First-principles data

According to r2SCAN+D3(BJ)-ATM, the (001) surface of LaVO4 (I41/a) (14.8 Å film) has a surface energy of 0.9 J/m2.
At the r2SCAN level, the (010) surface of Hf6C5O (C2/m) (9.8 Å film) shows a surface energy of 4.4 J/m2.
According to SCAN, the (11-20) surface of RbBrF6 (R-3m) (11.7 Å film) (remark: doubtful: it includes the strain energy of another functional's geometry) has a surface energy of 0.1 J/m2.
According to r2SCAN, the (10-10) surface of Sc4PdCu2Ga (R-3m) (5.3 Å film) has a surface energy of 1.5 J/m2.